Computed values

H2SO4-assisted hydrolysis of the Si–N bond in the silicon nitride cluster model Si(NH2)2F-NHSiH3 in aqueous solution, 1 M pre-complexed etchant, +3 explicit H2O, associative route, alternative to the lowest route found
functional: LC-ωPBE-D3(BJ)/SMD//B3LYP-D4
remark: this method missed its lab check; ωB97M-V's Si-N barriers are far below those from measured etch rates
effective activation Gibbs energy at 25 °C (maximum rise above the lowest preceding minimum, reactants included): 76.5 kJ mol⁻¹

c-indium(III) oxide, Ni on the In site (NiIn), charge -1, spin 1, on the In site with 6 O at a mean 2.18 Å, about S6 symmetry, nucleus: O with 3 In at 2.11 to 2.19 Å and 1 Ni at 2.15 Å, 2.15 Å from the atom with the most spin, mean of 6 alike
functional: r²SCAN on HSE06 geometries
remark: in a test radical the isotropic part was over 25% off the all-electron value
¹⁷O A_iso: -20.0 MHz
¹⁷O dipolar hyperfine coupling T (A∥ = a_iso + 2T): -4.29 MHz

4H-SiC(0001), with one H on each top Si atom, after adsorbing 6.1 HF per nm², 0.98 nm² slab cell
functional: r²SCAN+rVV10
remark: a rebuilt layer, which a real surface needn't reach; from a provisional projection; on the hexagonally stacked one of this polytype's two terraces
average F–Si ICOHP of added F bonded to 1 Si: -8.99 eV
average covalent bond order ICOBI between F and Si for newly added F bonded to 1 Si: 0.69

gas-phase reaction ZnHPh → Zn + C6H6
functional: r²SCAN-D4//PBE0-D3(BJ)
remark: not checked against measurements
ΔrH(298 K): -17.8 kJ mol⁻¹